AlTaC2 in R-3m by DFT-PBEsol => Θ_D (elastic) 608.2 K
CuAu-ordered GaAlAs2 in P-4m2 by DFT-PBE (remark: without LO-TO splitting) => top zone-centre optical mode 359 cm⁻¹
tetragonal PtRhCu₂ in I4/mmm, tetragonal, on the lattice of Ru2RhPt by DFT-PBEsol => avg. NN distance r_NN 2.675 angstrom, Cu-site bond length averaged over the 12 nearest neighbours 2.690 angstrom
trigonal AlBNP in P3m1, trigonal, +2.4% biaxial strain in the (0001) plane by DFT-PBE => strain energy 16.40 meV per atom, mean in-plane stress (negative in compression) 9.094 GPa
B3 AlP, -4.5% biaxial strain in the (001) plane by DFT-PBEsol => average volume per atom 19.5 Å3/atom
cubic WBeO₄ in F4̄3m, cubic by DFT-r2SCAN => electron band mass 2.93 mₑ
trigonal SnCuNi in P3m1, trigonal by RPBE => density of states within about 0.2 eV of the Fermi energy 0.555 states/eV per atom, mean Fermi velocity ⟨v_F⟩ 5.744 10⁵ m/s
tetragonal ordered AlP₀.₅Sb₀.₅ in P4̄m2, tetragonal, +1.5% uniaxial strain along [001] by DFT-PBEsol => average strain perpendicular to the loading direction -0.486 %
trigonal TiHf₂N₃ in P3̄m1, trigonal by vdW-DF-cx => density of states within about 0.2 eV of the Fermi energy 0.340 states/eV per atom
rhombohedral LaKS₂ in R3̄m, rhombohedral by vdW-DF-C09 => calculated lowest direct band-gap energy E_dir 2.688 eV
trigonal ZrSiC₂ in P3m1, trigonal by PET-MAD-S 1.6 (machine-learned potential) (remark: without LO-TO splitting) => top zone-centre optical mode 803 cm⁻¹
CuAu-ordered Ga₀.₅Al₀.₅N in P4̄m2, tetragonal by DFT-PBEsol => electron band mass 0.25 mₑ